Computed values

α-alumina, H–Si complex (H_i–Si_Al), spin magnetic moments of 1 and 0 μB in charge states +1 and 0, respectively, metastable in charge state +1 / DD-r2SCAN + one-dimensional multiphonon theory with HSE06 coupling (remark: one charge is never the lowest (negative U); such values missed their lab check badly, and real capture can be far faster) / σp (direct multiphonon, 300 K, q = 0) 3.3e-23 cm²
beta-gallium oxide in C2/m, Pd substitutional on Ga (Pd_Ga), Ga site in a shell of 6 O, mean radius 2.00 Å, charge states +1 and 0 with net moments of 0 μB and 1 μB respectively / HSE06 + one-dimensional multiphonon theory (remark: from an extrapolated curve; other routes probably dominate; depends on where the coupling is taken; such values missed their lab check badly, and real capture can be far faster) / direct multiphonon-emission cross section for conduction-band electron capture at room temperature, q = +1 8.7e-16 cm² / direct multiphonon-emission cross section for conduction-band electron capture at 150 K, q = +1 1.4e-15 cm² / direct multiphonon-emission cross section for conduction-band electron capture at 450 K, q = +1 7.6e-16 cm² / nonradiative electron capture coefficient at room temperature, direct multiphonon emission, for a center initially in charge state +1 2e-08 cm³/s / apparent activation energy for thermally activated electron capture, from σn(T) near 300 K, capture at charge +1 -0.01 eV
ZnTe (zinc telluride), Sb substitutional on Zn (Sb_Zn), total magnetic moment 1 μB for q = +2 and 0 μB for q = +1 / HISS + one-dimensional multiphonon theory with HSE06 coupling (remark: other routes probably dominate; such values missed their lab check badly, and real capture can be far faster) / σp (direct multiphonon, 300 K, q = +1) 2.2e-19 cm²
ZnO (zinc oxide), vacancy–Na complex (Va_O–Na_Zn), total magnetic moment 0 μB for q = +1 and 1 μB for q = 0 / r2SCAN + one-dimensional multiphonon theory with HSE06 coupling (remark: one charge is never the lowest (negative U); one charge would lose its carrier to a band; other routes probably dominate; such values missed their lab check badly, and real capture can be far faster) / direct multiphonon-emission cross section for conduction-band electron capture at room temperature, q = +1 1e-17 cm²
GaAs (gallium arsenide), vacancy–Sn complex (Va_Ga–Sn_Ga), total magnetic moment 1 μB for q = -1 and 0 μB for q = -2 / r2SCAN + one-dimensional multiphonon theory with HSE06 coupling (remark: depends on the cell's size; other routes probably dominate; such values missed their lab check badly, and real capture can be far faster) / direct multiphonon-emission cross section for conduction-band electron capture at room temperature, q = -1 2.9e-20 cm²
4H-silicon carbide, S–Ge complex (S_C–Ge_Si), on the C h site and the Si h site, net spin polarization 1 μB in the +1 charge state and 0 μB in the 0 charge state / HISS + one-dimensional multiphonon theory with HSE06 coupling (remark: the pair isn't bound at some charges; from an extrapolated curve; near or past the s-wave limit, so it only shows fast capture; such values missed their lab check badly, and real capture can be far faster) / direct multiphonon-emission cross section for conduction-band electron capture at room temperature, q = +1 2.8e-13 cm²
tetragonal strontium titanate in I4/mcm, Pd substitutional on Ti (Pd_Ti), total magnetic moment 0 μB for q = 0 and 1 μB for q = -1 / DD-r2SCAN + one-dimensional multiphonon theory with HSE06 coupling (remark: depends on the cell's size; may include a distortion of the host itself; other routes probably dominate; such values missed their lab check badly, and real capture can be far faster) / σp (direct multiphonon, 300 K, q = -1) 8.4e-20 cm²
monoclinic ZrO2 in P21/c, N on O's site, on the O site with 3 Zr neighbours at a mean 2.09 Å, net spin 1 μB at charge +2 and 0 μB at charge +1, in a metastable form at charge +1 / r2SCAN + one-dimensional multiphonon theory with HSE06 coupling (remark: it has rearranged away from the named sites; one charge is never the lowest (negative U); other routes probably dominate; depends on where the coupling is taken; such values missed their lab check badly, and real capture can be far faster) / direct multiphonon-emission cross section for conduction-band electron capture at room temperature, q = +2 1.4e-19 cm²
InGaZnO4 in P2/m, vacancy of In next to interstitial H, with its cations ordered, on the In site with 6 O neighbours at a mean 2.19 Å, net spin 1 μB at charge -1 and 0 μB at charge -2 / HISS + one-dimensional multiphonon theory with HSE06 coupling (remark: such values missed their lab check badly, and real capture can be far faster) / direct multiphonon-emission cross section for conduction-band electron capture at room temperature, q = -1 6.6e-19 cm²
beta-silicon nitride, Mg–Hf complex (Mg_Si–Hf_Si), spin magnetic moments of 1 and 0 μB in charge states +1 and 0, respectively, metastable in charge state 0 / HSE06 + one-dimensional multiphonon theory (remark: from an extrapolated curve; such values missed their lab check badly, and real capture can be far faster) / σp (direct multiphonon, 300 K, q = 0) 9.2e-15 cm² / σp (direct multiphonon, 150 K, q = 0) 1.1e-14 cm² / σp (direct multiphonon, 450 K, q = 0) 9.5e-15 cm² / Cp (300 K, direct multiphonon capture, defect charge q = 0 before capture) 1.1e-07 cm³/s / activation energy of the hole capture cross section near 300 K for charge state 0 0.00 eV
hafnon (hafnium silicate), Bi substitutional on Hf (Bi_Hf), total magnetic moment 1 μB for q = 0 and 0 μB for q = -1 / r2SCAN + one-dimensional multiphonon theory with HSE06 coupling (remark: other routes probably dominate; such values missed their lab check badly, and real capture can be far faster) / σp (direct multiphonon, 300 K, q = -1) 1e-18 cm²
rutile tin dioxide, vacant O site (Va_O), total magnetic moment 1 μB for q = +1 and 0 μB for q = 0 / r2SCAN + one-dimensional multiphonon theory with HSE06 coupling (remark: near or past the s-wave limit, so it only shows fast capture; such values missed their lab check badly, and real capture can be far faster) / direct multiphonon-emission cross section for conduction-band electron capture at room temperature, q = +1 2.7e-13 cm²